Cs2RhF4Cl2(100) surface (I4/mmm), 6.9 Å thick layer by PBEsol → largest spin moment on one atom 0.602 μB
H3OBr (R3m), N substituting for O, 1 in 9 by r2SCAN+D3(BJ)-ATM (remark: doubtful: differences from other cells or methods may come from unequal k-meshes, smearings or other settings) → largest spin moment on one atom 0.284 μB
Cs2FeH4 (I4/mmm) by r2SCAN+rVV10 → largest spin moment on one atom 2.126 μB
quadruple perovskite YMn3Al4O12 by WC (remark: not the ground state) → largest spin moment on one atom 3.196 μB
YS, thin film exposing the (001) face, t ≈ 11 Å, outermost Y atoms replaced with Mn by HSE06 → largest spin moment on one atom 4.426 μB
Ca3CrN3(001) surface (Cmcm), 12.5 Å thick layer by MS-B86bl → largest spin moment on one atom 0.856 μB
TiMnPtAl (F-43m), (110) surface, 4.2 Å film by PBEsol (remark: doubtful) → largest spin moment on one atom 2.772 μB
EuFCl (P4/nmm) by HSEsol → largest spin moment on one atom 6.734 μB
PrAsTe (Pnma) by HSE06 → largest spin moment on one atom 1.999 μB
K2MnI6 (Fm-3m) by PBEsol → largest spin moment on one atom 3.215 μB
OsHCl6 (C2/m) by LDA → largest spin moment on one atom 1.500 μB
KPrS2 (R-3m) by PBEsol+D3(BJ)+U+SOC → largest spin moment on one atom 1.864 μB, largest orbital moment on one atom, in size 2.240 μB
Nb4V3C2N5 (Imm2) by HSE12s → largest spin moment on one atom 1.648 μB
rhombohedral BiAlO3, Ta_Bi center, 1 out of 8 by r2SCAN (remark: doubtful: two programs disagree under PBEsol) → largest spin moment on one atom 1.247 μB
InCrO3(001) surface (Pnma), 5.2 Å thick layer by r2SCAN+rVV10 (remark: not the ground state) → largest spin moment on one atom 2.486 μB
GdCuOSe (P4/nmm) by PBEsol → largest spin moment on one atom 6.830 μB
NbNi8, thin film exposing the (100) face, approximately 11 Å thick, {110} in cubic notation, with copper replacing the outermost nickel by LDA (remark: doubtful: the smearing may have much effect on the result) → largest spin moment on one atom 0.002 μB
FeMoO4Cl (P4/nmm), freestanding sheet, 1 ML by rev-vdW-DF2 (remark: not the ground state) → largest spin moment on one atom 3.846 μB
Cs2K2OsO4(010) surface (C2/m), 12.8 Å thick layer by r2SCAN+D3(BJ) → largest spin moment on one atom 0.934 μB
Zr2TiVS8 (P-3m1), neutral Ti_Zr center, calculated in a cell of 36 atoms by rVV10 (remark: doubtful: the cells may differ in a second way, such as a distortion that only some of them made, so their differences needn't come from the stated change) → largest spin moment on one atom 1.221 μB
BaSr2Mn2Si4O14 (C2) by r2SCAN+rVV10 → largest spin moment on one atom 3.429 μB
BaCuCrTe3(010) surface (P21/m), 6.3 Å thick layer by HISS → largest spin moment on one atom 3.755 μB
SrPuO4 (R-3m) by HSE06 → largest spin moment on one atom 2.433 μB
Cu2CoCrO4 (C2/m) by PBEsol → largest spin moment on one atom 2.346 μB